First-principles data

LAK on r2SCAN geometries run on amorphous InZnO_x (In/Zn = 1/2), Zn atom (bonded to 4 O; 2.94 Å from the defect) at interstitial H (charge -1; as H on metal; nearest metals Zn at 1.7 Å, Zn at 1.7 Å, Zn at 2.6 Å, Zn at 2.7 Å and Zn at 2.9 Å) (remark: such values missed their lab check; a learned potential made the glass; usually not the lowest form at this charge; includes a lasting rearrangement of the glass) finished: ⁶⁷Zn quadrupole coupling constant (C_Q) = -18.7 MHz
r2SCAN run on amorphous indium gallium zinc oxide with an atomic ratio of In:Ga:Zn = 2:1:2, Zn atom (bonded to 4 O at 1.91 to 2.04 Å), defect-free, quenched sample 5 (remark: such values missed their lab check; a learned potential made the glass) finished: ⁶⁷Zn quadrupole coupling constant (C_Q) = 16.1 MHz, η_Q = 0.65